Relaxed structures from a DFT study of these cases:
- Al on Si's site with added H near the interface of nitrided SiO2 on the polar faces of 4H-SiC
- Al on Si's site near the interface of nitrided SiO2 on the polar faces of 4H-SiC

They can include metastable forms and reference structures, such as a clean host or a free molecule. Learned potentials proposed many of the starting structures, and made any amorphous part.

A periodic cell (AlC83H4N13O62Si121, charge +1, net moment 1 μB), relaxed in r2SCAN:
284
Lattice="11.0972 0 0 -0.4268 11.089 0 -0.4669 -0.38 26.8402" pbc="T T T"
C 7.984 0.703 0.542
C 2.024 2.06 0.712
C 3.284 7.29 0.69
C 0.207 7.951 0.681
C 10.127 2.941 0.793
C 6.34 6.517 0.752
N 5.003 1.378 0.922
C 1.213 5.059 0.862
N 8.372 8.789 0.886
N 5.403 9.569 0.867
N 2.448 10.251 0.941
N 10.542 10.973 0.896
N 7.091 3.609 0.969
N 4.191 4.285 0.972
N 9.248 5.826 1.006
Si 7.101 10.01 1.248
Si 9.726 1.136 1.299
Si 6.679 1.903 1.343
Si 5.025 7.855 1.273
Si 1.993 8.553 1.325
Si 10.044 9.291 1.287
Si 1.576 0.325 1.353
Si 3.755 2.588 1.354
Si 0.762 3.332 1.418
Si 8.773 4.137 1.42
Si 5.839 4.779 1.429
Si 2.943 5.517 1.418
Si 8.046 7.079 1.397
Si 4.137 10.76 1.357
Si -0.16 6.253 1.456
C 1.577 0.377 3.247
C 9.68 1.134 3.209
C 6.708 1.857 3.239
C 4.991 7.776 3.196
C 1.991 8.498 3.226
C 10.122 9.241 3.207
C 7.125 10.03 3.184
C 4.139 10.736 3.25
C 3.713 2.591 3.256
C 0.743 3.335 3.293
C 8.826 4.089 3.292
C 5.853 4.831 3.299
C 2.881 5.566 3.291
C -0.121 6.292 3.312
C 7.977 7.059 3.276
Si 8.834 10.487 3.838
Si 6.273 0.142 3.874
Si 3.284 0.871 3.891
Si 0.296 1.598 3.868
Si 8.403 2.353 3.879
Si 5.427 3.091 3.891
Si 2.459 3.831 3.896
Si 10.539 4.568 3.901
Si 7.553 5.332 3.912
Si 4.582 6.067 3.898
Si 1.59 6.79 3.898
Si 9.687 7.542 3.896
Si 6.696 8.3 3.853
Si 3.708 9.009 3.859
Si 0.719 9.737 3.866
C 6.272 0.14 5.782
C 3.285 0.878 5.793
C 0.296 1.594 5.769
C 8.409 2.35 5.78
C 5.436 3.098 5.783
C 2.458 3.837 5.79
C 10.545 4.572 5.786
C 7.555 5.328 5.799
C 4.578 6.067 5.793
C 1.588 6.794 5.795
C 9.684 7.539 5.789
C 6.692 8.284 5.768
C 3.708 9.008 5.773
C 0.722 9.732 5.767
C 8.832 10.481 5.753
Si 0.75 3.318 6.306
Si 1.579 0.36 6.404
Si 9.681 1.108 6.385
Si 6.702 1.86 6.412
Si 3.738 2.603 6.417
Si 8.819 4.081 6.39
Si 5.849 4.828 6.416
Si 2.876 5.571 6.407
Si -0.126 6.319 6.394
Si 7.975 7.053 6.411
Si 4.992 7.79 6.412
Si 2.007 8.518 6.418
Si 10.113 9.26 6.405
Si 7.122 10 6.401
Si 4.136 10.734 6.412
H -0.124 4.19 7.898
C 0.613 3.454 8.239
C 1.545 0.318 8.274
C 9.676 1.089 8.277
C 6.706 1.864 8.309
C 3.782 2.647 8.286
C 8.808 4.09 8.282
C 5.851 4.843 8.31
C 2.893 5.578 8.298
C -0.133 6.329 8.292
C 7.977 7.05 8.31
C 4.993 7.789 8.311
C 2.005 8.514 8.324
C 10.099 9.258 8.305
C 7.117 9.994 8.302
C 4.129 10.739 8.315
Si -0.122 -0.121 8.935
Si 7.968 0.621 8.936
Si 4.987 1.383 8.937
Al 2.014 2.103 8.874
Si 10.001 2.793 8.9
Si 7.108 3.6 8.932
Si 4.161 4.335 8.949
Si 1.207 5.192 8.93
Si 9.254 5.819 8.938
Si 6.271 6.558 8.945
Si 0.285 8.046 8.948
Si 8.402 8.774 8.94
Si 5.41 9.507 8.948
Si 3.296 7.3 8.959
Si 2.414 10.247 8.952
C 10.067 2.837 10.735
C -0.115 -0.097 10.85
C 7.982 0.635 10.837
C 4.986 1.373 10.842
C 7.128 3.602 10.832
C 1.164 5.127 10.774
C 9.268 5.807 10.84
C 6.273 6.551 10.845
C 8.41 8.783 10.839
C 2.024 2.09 10.886
C 4.148 4.337 10.867
C 3.279 7.279 10.87
C 0.277 8.029 10.863
C 5.41 9.491 10.853
C 2.419 10.238 10.874
Si 0.691 3.374 11.122
Si 8.841 4.076 11.44
Si 7.983 7.056 11.447
Si 1.579 0.379 11.536
Si 9.701 1.128 11.452
Si 6.696 1.875 11.452
Si 3.721 2.614 11.494
Si 5.865 4.831 11.49
Si 2.861 5.552 11.508
Si -0.132 6.303 11.492
Si 4.987 7.759 11.504
Si 1.984 8.503 11.498
Si 10.112 9.283 11.488
Si 7.115 10 11.466
Si 4.137 10.732 11.474
C 0.798 3.269 12.875
C 9.732 1.162 13.345
C 6.696 1.883 13.321
C 8.002 7.057 13.311
C 3.717 2.606 13.402
C 8.911 4.044 13.354
C 5.915 4.83 13.406
C 2.836 5.501 13.439
C -0.118 6.247 13.442
C 4.973 7.722 13.428
C 1.972 8.479 13.383
C 10.117 9.307 13.399
C 7.114 10.007 13.354
C 4.143 10.711 13.367
C 1.603 0.394 13.525
Si 0.366 1.794 13.903
Si 8.415 2.35 13.94
Si 2.261 3.732 13.896
Si -0.389 4.404 13.874
Si 7.667 5.334 13.937
Si 3.689 8.982 13.946
Si 6.263 0.158 13.966
Si 3.349 0.879 14.036
Si 5.447 3.127 14.019
Si 9.674 7.584 13.974
Si 6.702 8.263 13.989
Si 8.807 10.544 13.964
Si 4.566 5.964 14.075
Si 1.579 6.731 14.101
Si 0.723 9.726 14.099
C 0.734 3.302 15.131
O 7.969 5.439 15.547
H 6.718 8.253 15.47
O 8.407 2.19 15.577
O 3.49 8.944 15.568
O 8.564 10.738 15.596
N 6.313 0.411 15.706
O 3.651 0.97 15.657
O 4.556 5.675 15.71
N 9.511 7.768 15.681
N 5.397 3.104 15.774
N 0.741 9.417 15.84
N 1.643 6.79 15.873
Si 7.935 0.755 16.217
H 0.647 3.334 16.218
Si 5.073 1.466 16.322
Si 2.143 8.432 16.318
Si 9.002 6.308 16.447
O 10.38 5.431 16.687
Si -0.62 8.769 16.722
Si 5.023 4.496 16.757
Si 0.625 6.248 17.195
O 6.136 5.176 17.725
O 0.031 7.671 17.736
O 7.927 0.875 17.791
O 3.92 3.929 17.84
O 8.245 6.755 17.769
O 2.602 8.403 17.84
O 9.756 9.682 17.842
O 4.923 1.521 17.934
Si 6.888 6.35 18.543
O 1.169 5.645 18.616
O 5.977 7.682 18.691
O 0.293 0.638 18.826
Si 4.002 2.591 18.774
O 2.523 1.981 18.971
Si 10.016 10.467 19.232
Si 7.628 0.388 19.299
O 6.035 10.343 19.332
Si 2.48 8.845 19.378
O 2.086 10.412 19.376
Si 1.731 0.73 19.576
O 9.011 -0.239 19.805
Si 5.55 8.836 19.75
O 7.442 5.81 19.951
Si 0.692 6.365 20.039
O 3.961 8.767 20.005
O 10.151 6.21 20.122
O 1.44 7.826 20.103
O 7.415 1.739 20.153
O 4.63 2.822 20.232
O -0.37 9.798 20.564
Si 8.814 5.52 20.766
O 8.933 3.893 20.879
O 6.246 8.441 21.146
O 1.422 0.854 21.175
Si 7.924 2.711 21.359
O 1.202 5.636 21.396
Si 5.131 2.62 21.754
Si 0.213 10.663 21.834
O 6.552 3.385 21.922
O 5.434 1.073 22.152
O 8.581 6.147 22.227
O 7.59 10.431 22.165
O 8.659 1.836 22.51
Si 6.607 9.205 22.509
O 10.527 0.035 22.775
O 3.985 3.122 22.76
O 1.265 9.894 22.799
Si 8.974 0.325 23.006
Si 1.299 5.777 23
O 5.301 9.803 23.243
O 2.354 6.919 23.44
Si 5.275 0.233 23.528
Si 7.73 6.615 23.497
O 7.338 8.169 23.465
O 1.831 4.371 23.565
O 6.398 5.709 23.663
O -0.096 6.129 23.728
O 3.716 0.224 23.87
Si 3.188 3.661 24.047
Si 2.036 10.352 24.158
O 8.628 0.009 24.575
O 4.592 7.319 24.705
O 6.138 0.862 24.771
O 4.204 4.679 24.79
Si 5.3 5.862 24.828
O 8.635 6.534 24.815
Si 2.994 7.522 24.787
O 2.572 9.056 24.937
O 1.503 0.127 25.125
O 2.654 2.53 25.076
Si 10.127 6.051 25.087
O -0.055 2.157 25.203
O 8.265 2.368 25.347
Si 7.599 0.864 25.504
O 9.984 4.469 25.459
Si 1.423 1.65 25.673
Si 9.732 2.911 25.81
O 2.523 6.697 26.116
O -0.285 7.145 26.114
O 6.138 5.861 26.206
H 0.79 4.683 26.612

A periodic cell (AlC83H4N13O62Si121, charge +2), relaxed in r2SCAN:
284
Lattice="11.0972 0 0 -0.4268 11.089 0 -0.4669 -0.38 26.8402" pbc="T T T"
C 7.979 0.715 0.555
C 2.019 2.072 0.725
C 3.279 7.298 0.69
C 0.203 7.962 0.679
C 10.122 2.953 0.804
C 6.332 6.53 0.758
N 4.998 1.395 0.934
C 1.208 5.071 0.874
N 8.366 8.804 0.894
N 5.397 9.584 0.877
N 10.538 10.988 0.908
N 7.087 3.624 0.979
N 4.185 4.299 0.984
N 9.243 5.84 1.012
N 2.444 10.268 0.953
Si 9.722 1.151 1.31
Si 5.018 7.869 1.276
Si 1.988 8.566 1.323
Si 10.04 9.305 1.288
Si 7.096 10.025 1.255
Si 1.571 0.34 1.366
Si 6.674 1.919 1.352
Si 3.75 2.603 1.365
Si 0.757 3.345 1.428
Si 8.768 4.151 1.426
Si 5.834 4.793 1.438
Si 2.937 5.53 1.427
Si 8.041 7.093 1.399
Si 4.131 10.776 1.365
Si -0.165 6.267 1.46
C 9.676 1.152 3.223
C 4.985 7.793 3.203
C 1.986 8.517 3.232
C 10.119 9.259 3.215
C 7.121 10.049 3.194
C 1.572 0.396 3.263
C 6.701 1.877 3.253
C 3.706 2.608 3.271
C 0.738 3.352 3.307
C 8.821 4.107 3.303
C 5.847 4.846 3.311
C 2.875 5.582 3.303
C -0.127 6.31 3.32
C 7.971 7.077 3.281
C 4.133 10.755 3.262
Si 8.829 10.506 3.844
Si 6.268 0.161 3.88
Si 3.279 0.89 3.904
Si 0.292 1.616 3.882
Si 8.398 2.372 3.887
Si 5.417 3.108 3.905
Si 2.453 3.848 3.909
Si 10.534 4.586 3.909
Si 7.547 5.35 3.916
Si 4.577 6.084 3.903
Si 1.585 6.808 3.902
Si 9.681 7.561 3.898
Si 6.691 8.318 3.855
Si 3.703 9.027 3.862
Si 0.716 9.758 3.876
C 6.267 0.162 5.792
C 3.28 0.899 5.812
C 0.293 1.619 5.791
C 8.402 2.373 5.793
C 5.421 3.116 5.805
C 2.45 3.857 5.81
C 10.539 4.594 5.802
C 7.547 5.35 5.806
C 4.572 6.088 5.802
C 1.582 6.817 5.804
C 9.678 7.564 5.795
C 6.688 8.306 5.773
C 3.704 9.03 5.78
C 0.72 9.763 5.786
C 8.828 10.505 5.763
Si 0.743 3.343 6.326
Si 1.578 0.393 6.433
Si 9.677 1.132 6.391
Si 6.695 1.883 6.419
Si 3.721 2.619 6.447
Si 8.811 4.106 6.39
Si 5.843 4.847 6.42
Si 2.87 5.593 6.409
Si -0.134 6.344 6.392
Si 7.969 7.076 6.409
Si 4.988 7.812 6.41
Si 2.002 8.543 6.419
Si 10.11 9.286 6.408
Si 7.118 10.022 6.4
Si 4.133 10.755 6.417
H -0.148 4.223 7.961
C 1.551 0.371 8.323
C 9.672 1.115 8.292
C 6.701 1.89 8.322
C 3.749 2.658 8.335
C 0.603 3.483 8.27
C 8.796 4.121 8.287
C 5.844 4.862 8.321
C 2.889 5.602 8.307
C -0.144 6.363 8.294
C 7.971 7.076 8.315
C 4.992 7.812 8.311
C 2.001 8.542 8.33
C 10.098 9.289 8.314
C 7.115 10.018 8.305
C 4.13 10.76 8.326
Si -0.119 -0.092 8.945
Si 7.962 0.642 8.935
Si 4.988 1.402 8.947
Si 9.973 2.823 8.898
Si 7.106 3.626 8.943
Si 1.198 5.239 8.918
Si 9.245 5.848 8.938
Si 6.264 6.58 8.94
Si 3.297 7.328 8.949
Si 0.281 8.076 8.948
Si 8.4 8.801 8.936
Si 5.412 9.527 8.948
Al 1.985 2.151 8.995
Si 4.155 4.351 8.952
Si 2.417 10.272 8.957
C 10.018 2.879 10.747
C 7.992 0.653 10.837
C 1.145 5.196 10.775
C 6.268 6.569 10.842
C 8.414 8.809 10.837
C -0.103 -0.067 10.863
C 5.014 1.378 10.854
C 7.134 3.629 10.86
C 4.145 4.345 10.868
C 9.26 5.84 10.851
C 3.286 7.296 10.857
C 0.278 8.06 10.872
C 5.421 9.504 10.859
C 2.442 10.243 10.882
Si 0.574 3.511 11.085
C 1.996 2.141 11.151
Si 9.698 1.148 11.446
Si 7.97 7.089 11.432
Si 6.722 1.892 11.465
Si 3.796 2.617 11.528
Si 8.835 4.131 11.487
Si 5.856 4.851 11.484
Si 2.872 5.577 11.48
Si -0.155 6.348 11.509
Si 4.989 7.775 11.499
Si 1.996 8.512 11.491
Si 10.112 9.311 11.481
Si 7.124 10.021 11.466
Si 4.159 10.74 11.485
Si 1.602 0.333 11.575
C 1.299 2.803 12.475
C 9.76 1.201 13.325
C 6.751 1.9 13.337
C 7.985 7.087 13.293
C 3.815 2.594 13.433
C 8.932 4.11 13.45
C 5.9 4.838 13.392
C 2.834 5.498 13.381
C 4.973 7.724 13.426
C 1.991 8.473 13.378
C 10.127 9.338 13.391
C 7.139 10.028 13.356
C 4.178 10.712 13.381
C -0.134 6.298 13.463
C 1.642 0.335 13.573
Si 0.427 1.773 13.744
Si 2.325 3.705 13.726
Si 7.607 5.377 13.912
Si 9.64 7.644 13.947
Si 3.705 8.985 13.947
Si 6.299 0.174 13.976
Si 8.456 2.377 13.97
Si 5.504 3.127 14.045
Si 1.598 6.732 14.047
Si 6.694 8.29 13.986
Si 8.832 10.576 13.96
Si 3.391 0.869 14.062
Si 4.555 5.959 14.066
Si 0.735 9.696 14.112
Si 10.535 4.679 14.33
C 0.742 3.363 14.82
O 7.817 5.509 15.536
H 6.696 8.277 15.465
O 8.466 2.2 15.605
O 3.49 8.934 15.571
O 8.615 10.757 15.596
N 6.36 0.419 15.714
O 3.692 0.969 15.681
O 4.526 5.643 15.697
N 9.407 7.817 15.653
N 5.453 3.104 15.795
N 1.674 6.733 15.818
N 0.725 9.334 15.844
H 0.778 3.284 15.909
Si 7.979 0.759 16.235
O 10.366 5.362 16.179
Si 5.119 1.466 16.34
Si 2.147 8.383 16.288
Si 8.911 6.348 16.364
Si 10.448 8.719 16.713
Si 5.014 4.481 16.762
Si 0.631 6.149 17.062
O -0.118 7.463 17.622
O 6.11 5.179 17.733
O 7.968 0.853 17.807
O 3.907 3.89 17.831
O 8.347 6.568 17.815
O 2.531 8.302 17.815
O 4.972 1.513 17.949
O 9.802 9.593 17.89
O 1.037 5.501 18.504
Si 6.919 6.3 18.563
O 6.094 7.689 18.657
O 0.304 0.576 18.841
Si 4.012 2.556 18.779
O 2.55 1.897 18.951
Si 7.635 0.349 19.307
O 6.024 10.322 19.314
Si 10.028 10.411 19.27
Si 2.473 8.758 19.354
O 2.089 10.325 19.374
Si 1.753 0.659 19.58
Si 5.572 8.804 19.727
O 8.58 10.777 19.805
O 3.974 8.653 19.921
O 7.414 5.763 19.985
Si 0.645 6.262 19.983
O 1.406 7.715 20.009
O 10.115 6.138 20.098
O 7.421 1.69 20.167
O 4.618 2.809 20.239
O -0.358 9.75 20.599
Si 8.793 5.463 20.79
O 8.926 3.841 20.885
O 6.232 8.431 21.14
O 1.454 0.799 21.175
Si 7.916 2.665 21.378
O 1.18 5.58 21.358
Si 5.12 2.594 21.763
O 6.546 3.351 21.924
Si 0.225 10.633 21.862
O 5.417 1.044 22.152
O 8.583 6.102 22.243
O 7.602 10.397 22.179
O 8.652 1.803 22.531
Si 6.601 9.181 22.512
O 10.534 0.024 22.784
O 3.978 3.099 22.767
O 1.27 9.867 22.83
Si 8.978 0.294 23.028
Si 1.287 5.751 22.973
O 5.3 9.785 23.246
O 2.335 6.9 23.42
Si 5.274 0.213 23.538
O 1.827 4.352 23.543
Si 7.727 6.582 23.509
O 7.324 8.13 23.454
O 6.402 5.668 23.679
O -0.101 6.11 23.713
O 3.718 0.201 23.897
Si 3.178 3.646 24.048
Si 2.036 10.333 24.19
O 8.631 -0.011 24.596
O 4.578 7.295 24.67
O 6.144 0.85 24.77
O 4.194 4.662 24.792
Si 5.29 5.844 24.829
O 8.639 6.528 24.822
Si 2.98 7.494 24.775
O 2.562 9.026 24.956
O 1.502 0.115 25.148
O 2.642 2.522 25.079
Si 10.134 6.047 25.085
O -0.063 2.144 25.214
O 8.266 2.362 25.352
Si 7.6 0.86 25.513
O 9.991 4.467 25.465
Si 1.415 1.643 25.685
Si 9.731 2.91 25.817
O 2.53 6.674 26.117
O -0.28 7.146 26.112
O 6.121 5.87 26.212
H 0.788 4.693 26.624

A periodic cell (AlC83H4N13O62Si121, charge +2), relaxed in r2SCAN:
284
Lattice="11.0972 0 0 -0.4268 11.089 0 -0.4669 -0.38 26.8402" pbc="T T T"
C 7.973 0.725 0.557
C 2.012 2.082 0.728
C 3.272 7.308 0.692
C 0.197 7.974 0.676
C 10.115 2.963 0.804
C 6.325 6.54 0.759
N 4.99 1.404 0.939
C 1.201 5.081 0.873
N 8.36 8.815 0.895
N 5.39 9.595 0.881
N 10.532 10.999 0.912
N 7.076 3.633 0.976
N 4.176 4.308 0.986
N 9.235 5.851 1.009
N 2.437 10.279 0.957
Si 9.715 1.162 1.314
Si 5.011 7.879 1.278
Si 1.981 8.577 1.325
Si 10.034 9.316 1.29
Si 7.089 10.036 1.259
Si 1.564 0.352 1.371
Si 6.666 1.929 1.354
Si 3.741 2.613 1.369
Si 0.749 3.356 1.429
Si 8.758 4.162 1.421
Si 5.825 4.802 1.438
Si 2.929 5.539 1.43
Si 8.034 7.104 1.4
Si 4.124 10.786 1.37
Si -0.172 6.279 1.455
C 9.671 1.164 3.227
C 4.978 7.801 3.205
C 1.979 8.527 3.236
C 10.114 9.271 3.217
C 7.115 10.059 3.197
C 1.565 0.409 3.269
C 6.694 1.887 3.256
C 3.697 2.619 3.277
C 0.728 3.365 3.307
C 8.808 4.117 3.295
C 5.837 4.855 3.311
C 2.867 5.591 3.306
C -0.134 6.325 3.312
C 7.965 7.087 3.282
C 4.127 10.765 3.266
Si 8.825 10.517 3.847
Si 6.263 0.17 3.883
Si 3.273 0.9 3.909
Si 0.286 1.631 3.89
Si 8.391 2.383 3.888
Si 5.408 3.118 3.91
Si 2.442 3.857 3.916
Si 10.518 4.604 3.893
Si 7.537 5.361 3.914
Si 4.568 6.093 3.905
Si 1.576 6.818 3.903
Si 9.674 7.573 3.898
Si 6.684 8.328 3.857
Si 3.697 9.036 3.865
Si 0.71 9.771 3.881
C 6.265 0.169 5.795
C 3.279 0.906 5.819
C 0.288 1.651 5.802
C 8.397 2.385 5.793
C 5.408 3.123 5.811
C 2.425 3.866 5.821
C 10.5 4.633 5.774
C 7.533 5.362 5.803
C 4.565 6.094 5.803
C 1.573 6.823 5.804
C 9.672 7.579 5.795
C 6.682 8.315 5.774
C 3.7 9.035 5.784
C 0.717 9.778 5.794
C 8.826 10.516 5.767
Si 0.678 3.42 6.311
Si 1.58 0.41 6.439
Si 9.675 1.144 6.396
Si 6.692 1.891 6.42
Si 8.798 4.124 6.39
Si 5.834 4.854 6.422
Si 2.864 5.597 6.41
Si -0.148 6.351 6.391
Si 7.964 7.085 6.409
Si 4.984 7.816 6.412
Si 1.998 8.546 6.42
Si 10.107 9.296 6.412
Si 7.118 10.029 6.403
Si 4.133 10.758 6.421
Si 3.705 2.624 6.456
H 0.975 2.421 8.021
C 1.578 0.364 8.344
C 9.689 1.13 8.297
C 6.721 1.887 8.323
C 3.788 2.646 8.347
C 0.591 3.427 8.257
C 8.778 4.138 8.278
C 5.843 4.862 8.324
C 2.88 5.578 8.307
C -0.145 6.329 8.284
C 7.975 7.079 8.315
C 4.991 7.804 8.314
C 2.005 8.524 8.33
C 10.11 9.284 8.319
C 7.123 10.018 8.309
C 4.141 10.752 8.332
Si 7.985 0.643 8.935
Si 5.025 1.39 8.95
Si 9.983 2.88 8.861
Si 7.108 3.627 8.943
Si 1.17 5.152 8.868
Si 9.249 5.84 8.925
Si 6.27 6.578 8.94
Si 3.293 7.303 8.948
Si 0.289 8.049 8.946
Si 8.408 8.799 8.936
Si -0.107 -0.092 8.954
Si 4.162 4.346 8.956
Si 5.421 9.517 8.95
Si 2.432 10.242 8.961
Al 2.169 2.037 9.192
C 10.024 2.875 10.733
C 8.003 0.645 10.838
C 1.148 5.169 10.751
C 9.265 5.832 10.845
C 6.275 6.56 10.843
C 8.423 8.801 10.838
C -0.09 -0.075 10.873
C 5.029 1.365 10.862
C 7.141 3.62 10.862
C 4.153 4.331 10.875
C 3.291 7.279 10.858
C 0.286 8.044 10.871
C 5.43 9.492 10.863
C 2.453 10.225 10.89
Si 0.573 3.499 11.095
C 2.025 2.111 11.205
Si 9.708 1.146 11.44
Si 7.979 7.08 11.43
Si 6.738 1.884 11.47
Si 8.845 4.124 11.483
Si 5.866 4.843 11.486
Si 2.869 5.56 11.47
Si -0.147 6.328 11.497
Si 4.995 7.762 11.499
Si 2.003 8.492 11.494
Si 10.121 9.298 11.482
Si 7.133 10.012 11.467
Si 4.171 10.725 11.493
Si 1.612 0.299 11.605
Si 3.831 2.609 11.561
C 1.314 2.787 12.48
C 9.769 1.194 13.323
C 6.762 1.891 13.342
C 7.992 7.077 13.293
C 8.939 4.102 13.45
C 5.908 4.828 13.395
C 2.837 5.486 13.377
C 4.98 7.713 13.428
C 1.998 8.46 13.382
C 10.136 9.327 13.392
C 7.147 10.019 13.359
C 4.187 10.701 13.389
C 3.827 2.586 13.455
C -0.126 6.285 13.459
C 1.651 0.321 13.592
Si 2.332 3.697 13.736
Si 0.433 1.761 13.753
Si 7.615 5.368 13.912
Si 9.648 7.632 13.945
Si 6.31 0.165 13.981
Si 8.467 2.369 13.971
Si 1.602 6.718 14.047
Si 6.702 8.28 13.986
Si 3.712 8.973 13.951
Si 8.841 10.568 13.96
Si 3.403 0.856 14.077
Si 5.519 3.12 14.057
Si 4.56 5.948 14.064
Si 0.742 9.68 14.121
Si 10.539 4.671 14.332
C 0.748 3.354 14.825
O 7.822 5.499 15.536
H 6.704 8.267 15.466
O 8.479 2.193 15.606
O 3.496 8.92 15.575
O 8.628 10.75 15.596
N 6.372 0.411 15.719
O 3.706 0.959 15.694
O 4.526 5.629 15.694
N 9.415 7.806 15.652
N 5.471 3.096 15.805
N 1.678 6.718 15.82
H 0.779 3.277 15.914
N 0.732 9.32 15.85
Si 7.992 0.753 16.237
O 10.368 5.351 16.18
Si 5.134 1.459 16.349
Si 2.153 8.366 16.291
Si 8.914 6.339 16.364
Si 10.452 8.706 16.716
Si 5.019 4.475 16.764
Si 0.634 6.137 17.064
O -0.115 7.451 17.625
O 6.109 5.181 17.735
O 7.981 0.85 17.81
O 3.909 3.882 17.829
O 8.348 6.564 17.814
O 2.538 8.279 17.818
O 9.805 9.58 17.893
O 4.984 1.509 17.958
O 1.038 5.491 18.508
Si 6.92 6.301 18.564
O 6.097 7.692 18.656
O 0.302 0.569 18.839
Si 4.014 2.55 18.78
O 2.553 1.885 18.942
Si 7.639 0.347 19.309
O 6.024 10.323 19.311
Si 10.029 10.403 19.272
Si 2.475 8.749 19.353
O 2.085 10.314 19.36
Si 1.753 0.65 19.573
Si 5.573 8.806 19.726
O 8.58 10.768 19.808
O 3.976 8.654 19.922
O 7.413 5.765 19.986
Si 0.645 6.257 19.986
O 1.408 7.71 20.011
O 10.115 6.137 20.1
O 7.424 1.689 20.168
O 4.611 2.81 20.242
O -0.357 9.745 20.602
Si 8.791 5.465 20.792
O 8.923 3.843 20.887
O 6.235 8.435 21.139
O 1.46 0.792 21.169
Si 7.913 2.667 21.378
O 1.179 5.577 21.362
Si 5.116 2.597 21.766
O 6.542 3.353 21.921
Si 0.225 10.633 21.862
O 5.411 1.047 22.154
O 8.579 6.107 22.243
O 7.599 10.403 22.184
O 8.648 1.808 22.535
Si 6.599 9.185 22.512
O 10.533 0.033 22.778
O 3.976 3.105 22.77
O 1.266 9.87 22.835
Si 8.977 0.299 23.031
Si 1.283 5.754 22.976
O 5.294 9.787 23.242
O 2.329 6.906 23.422
Si 5.27 0.215 23.539
O 1.824 4.357 23.549
Si 7.722 6.586 23.51
O 7.319 8.135 23.456
O 6.396 5.673 23.68
O -0.107 6.115 23.713
O 3.715 0.204 23.901
Si 3.176 3.651 24.053
Si 2.032 10.338 24.195
O 8.633 -0.004 24.6
O 4.572 7.3 24.669
O 6.143 0.85 24.77
O 4.191 4.667 24.797
Si 5.285 5.851 24.83
O 8.634 6.533 24.823
Si 2.975 7.499 24.778
O 2.556 9.031 24.962
O 2.639 2.526 25.083
Si 10.13 6.055 25.085
O 1.497 0.122 25.151
O -0.067 2.151 25.215
O 8.261 2.369 25.351
Si 7.598 0.865 25.514
O 9.987 4.474 25.465
Si 1.411 1.65 25.688
Si 9.726 2.917 25.817
O 2.526 6.679 26.12
O -0.286 7.158 26.108
O 6.116 5.881 26.213
H 0.784 4.701 26.623
